First-principles data

Cr4GaGeC2 in P-6m2 by r²SCAN+SOC => anisotropy constant K -0.23 MJ/m³, magneto-crystalline anisotropy energy E_MCA -0.034 meV per magnetic atom
Co5Ir in C2/m, 193Ir Mössbauer spectrum by r2SCAN => iridium quadrupole splitting Δ -0.52 mm/s, electric field gradient V_zz at Ir -3.36 ×10²¹ V/m², electric field gradient asymmetry η at the iridium nucleus 0.24
Ce3Ir2B2N3 in I4/mmm by r2SCAN => 2p orbital population per B atom (occupied states) 2.2, occupied B 2p band center relative to the Fermi level -4.91 eV, 2p orbital population per N atom (occupied states) 3.9, occupied N 2p band center relative to the Fermi level -3.48 eV
Lu3Os4Si13 in Pm-3n by r2SCAN => electric field gradient V_zz at Os -3.06 ×10²¹ V/m², electric field gradient asymmetry η at the osmium nucleus 0.00
BaCa2Bi2 in P-3m1 by HSE06+SOC => intrinsic c-axis thermopower at 900 K -24 μV K⁻¹
tetragonal BaAu2O4(112) deposited on cubic GaP(110) by r²SCAN+rVV10 => work of separation W_sep 2.24 J m⁻², interface dipole 0.37 eV
BaAuAl2 in Cmcm by r2SCAN => electric field gradient V_zz at Au 15.6 ×10²¹ V/m², electric field gradient asymmetry η at the gold nucleus 0.74
YMn2Si2C in P4/mmm by r²SCAN+SOC => anisotropy constant K 0.12 MJ/m³, magneto-crystalline anisotropy energy E_MCA 0.030 meV per magnetic atom
trigonal SiO2(10-10) deposited on rhombohedral La4Ti3O12(0001) by r²SCAN+rVV10 => minimum interfacial distance 1.63 Å
Mn3Zn5 in Cmmm by r²SCAN+SOC => anisotropy constant K 0.080 MJ/m³, magneto-crystalline anisotropy energy E_MCA 0.019 meV per magnetic atom, anisotropy field 0.52 T, magnetic hardness parameter κ 0.82, theoretical (BH)_max 30 kJ/m³
Ruddlesden-Popper Ca3Ti2O7, titanium on the calcium site (Ti_Ca), at (0.19, 0.24, 0.08) on the 8b Wyckoff position by DD-RSH-CAM (remark: further charges may be stable) => double donor level (+2/+1) below E_c 0.87 eV
BaSiN2 in Cmce, silicon interstitial (Si_i) by r²SCAN with HSE06 band edges (remark: further charges may be stable) => transition level (+4/+3) above E_v 0.57 eV
Sc3Ru2Pd in P4/mmm by r2SCAN => position of the lowest plasmon resonance 10.79 eV
monoclinic Bi2Se3O10(110) on top of orthorhombic CuSbS2(001) by r²SCAN+rVV10 with HSE06 band edges => conduction band offset (film relative to the substrate) -0.01 eV
Ho3Os4Si13 in Pm-3n by r2SCAN => electric field gradient V_zz at Os -1.40 ×10²¹ V/m², electric field gradient asymmetry η at the osmium nucleus 0.00, Os quadrupolar coupling magnitude 29.0 MHz, highest ν_NQR(Os) 14.5 MHz
tetragonal BaSrTi2O6(110) [perovskite (100)] deposited on monoclinic InGa3N4(010) [wurtzite (11-20)] by r²SCAN+rVV10 => interface dipole 0.15 eV
SrCa2WO6 in R3 by r2SCAN => rms atomic displacement of strontium per Cartesian direction at 0 K 0.041 Å, rms atomic displacement of calcium per Cartesian direction at 0 K 0.048 Å, rms atomic displacement of tungsten per Cartesian direction at 0 K 0.028 Å, rms atomic displacement of oxygen per Cartesian direction at 0 K 0.058 Å
tetragonal NbAs(001) deposited on monoclinic CuAl(11-2) by r²SCAN+rVV10 (remark: the work of separation and contact potential missed their lab checks) => work of separation W_sep 1.59 J m⁻², contact potential difference 0.11 eV
URuSi in Pnma by r2SCAN => net spin moment 0.0 μB/atom
In0.1875Al0.1875Ga0.625N/In0.375Al0.625N heterojunction, (0001) orientation, at the in-plane lattice constant of GaN by HSE06+SOC (remark: this method failed a lab check: barrier for holes) => valence band offset (first layer relative to the second layer) 0.131 eV
tavorite-type vanadium fluorophosphate by r²SCAN+U => rms atomic displacement of vanadium per Cartesian direction at 298 K 0.068 Å, rms atomic displacement of phosphorus per Cartesian direction at 298 K 0.067 Å, rms atomic displacement of oxygen per Cartesian direction at 298 K 0.091 Å, rms atomic displacement of fluorine per Cartesian direction at 298 K 0.097 Å
strontium metaantimonate in P63/mcm by r2SCAN => hole effective mass including the polaron correction 7.5 mₑ
Ti2Pt2AlSb in I-42d by r2SCAN => hole effective mass including the polaron correction 2.3 mₑ
C15H10Cl2O in P-1 by r²SCAN+rVV10 shifted to the HSE06 gap => calculated blueshift of the absorption onset from the bandgap 0.09 eV
HgIn2Se3S in P1 by r²SCAN+rVV10 => electric field gradient V_zz at Hg 2.30 ×10²¹ V/m², electric field gradient asymmetry η at the mercury nucleus 0.36, Hg quadrupolar coupling magnitude 21.6 MHz, highest ν_NQR(Hg) 11.0 MHz
barium cadmium tantalate in P-3m1, lanthanum dopant on a barium site (La_Ba), 2d position, fractional coordinates 1/3, 2/3, 0.34, growth conditions that best promote this defect by r²SCAN with HSE06 band edges (remark: further charges may be stable) => formation energy at the VBM for charge state +1 -2.38 eV
Hf2Ge in I4/mcm by r2SCAN => position of the lowest plasmon resonance 17.31 eV, width of the hyperbolic region 0.00 eV
CoIr3 in C2/m by r2SCAN => electric field gradient asymmetry η at the cobalt nucleus 0.13
AuIn2Ga in R3m, gold-197 Mössbauer spectra by r2SCAN => gold quadrupole splitting Δ 0.99 mm/s, electric field gradient V_zz at Au 9.34 ×10²¹ V/m², electric field gradient asymmetry η at the gold nucleus 0.00
Ba2MgAsP in Cmc21 by HSE06+SOC => intrinsic electrical conductivity divided by the relaxation time at 600 K 6.8e-06 ×10¹⁸ per Ω m s
Y2ScAuN in P4/mmm by r2SCAN => electric field gradient V_zz at Au 26.8 ×10²¹ V/m², electric field gradient asymmetry η at the gold nucleus 0.00, Au quadrupolar coupling magnitude 354 MHz, highest ν_NQR(Au) 177 MHz
Sc8MnGa2 in Immm by r2SCAN => mean spins by Hirshfeld partitioning (Mn) 3.78 μB